Simulation summary

| crystal | case | method | remark | A_iso(⁵⁷Fe) [MHz] | axial component T of the ⁵⁷Fe hyperfine tensor (A∥ = a_iso + 2T) [MHz] |
|---|---|---|---|---|---|
| monoclinic Ga2O3 | Fe(Ga)-Ca(Ga), charge +1, spin 3/2, on the Ga site with 6 O at a mean 2.00 Å and the Ga site with 6 O at a mean 2.00 Å, about C1 symmetry, nucleus: Fe with 6 O at 1.74 to 1.96 Å, part of the defect and with the most spin | HSE06 hybrid DFT | transition-metal guests' couplings missed their lab check; the ground state is unsure; the orbital term is left out, and may be large | -14.5 | -0.69 |